{"compound": "Ti4B2SnPb", "space_group": "P2/m, no. 10", "method": "DFT-HSE06", "lowest optical phonon at the zone centre (negative if imaginary) [cm⁻¹]": 69.35}
{"compound": "nickel oxide", "space_group": "R-3m, no. 166", "system": "+0.75% uniaxial strain parallel to [1-100]", "method": "PBEsol+SOC", "largest spin moment on one atom [μB]": 1.262, "largest orbital moment on one atom, in size [μB]": 0.122, "observed": "unstrained NiO (rhombohedral, R-3m): ordered moment = 2 μB (for Ni, neutron diffraction)"}